According to r2SCAN with half a core hole, an O atom (of a hydroxyl; neighbours Ga at 1.92 Å (which has 5 O), Zn at 2.09 Å (4 O), Zn at 2.13 Å (4 O); H at 0.979 Å; 0.98 Å from the defect) at interstitial H (charge +1; as a hydroxyl; nearest metals Zn at 2.4 Å, Zn at 2.4 Å, Zn at 2.4 Å, Ga at 2.4 Å and In at 2.7 Å) in amorphous InGaZnO4 of low density (5.53 g/cm³) (1 eV broadening, energy scale calibrated to ZnO's measured peak) (remark: such values missed their lab check; a learned potential made the glass) has an oxygen K-edge XAS onset (0.25 Mb cross-section threshold) of 534.55 eV, a center of gravity of the O K-edge absorption from 528 to 548 eV of 540.18 eV, a location of the 1st of 2 maxima in the O K-edge absorption cross-section of 537.2 eV and an absorption peak position E_peak at the O K edge (peak 2 of 2) of 539.8 eV.